Calculated properties

Compound; Space group; System; Functional; Remark; Result
Bi1 Ga2 P1; P3m1, no. 156; -; DFT (LDA); -; "electronic density of states near the Fermi level (within about 0.2 eV) 0.161 states/eV per atom; average Fermi velocity 3.495 10⁵ m/s"
Pt1 Rh5; Cmmm, no. 65; -; r2SCAN+rVV10; -; electronic density of states near the Fermi level (within about 0.2 eV) 1.370 states/eV per atom
Ca2 Co3 Fe1 P2 Si2; C2, no. 5; (001)-plane biaxial strain: -1.2%; DFT-PBEsol; -; "electronic density of states near the Fermi level (within about 0.2 eV) 0.491 states/eV per atom; energy relative to the unstrained structure 3.692 meV per atom; average in-plane stress (σxx + σyy)/2 (tensile > 0) -3.660 GPa"
Hg5Se4Te; R-3m; -; DFT-PBEsol; doubtful; electronic density of states near the Fermi level (within about 0.2 eV) 0.425 states/eV per atom